Computed values

CH3OH* → CH3* + OH* over Ru(0001) precovered with 1,3-cyclohexadiene at 1.9 nm⁻², 1.59 nm² cell, chd: 1,3-cyclohexadiene / rev-vdW-DF2 (remark: a structure isn't fully relaxed) / C–O distance in the transition state, breaking bond: 2.44 Å / modulus of the imaginary harmonic frequency of the transition structure on a rigid slab: 244 cm⁻¹ / Bader charge on the adsorbate in the transition state (net): -0.51 e / ΔE_ZPE‡ for the forward reaction: -0.20 eV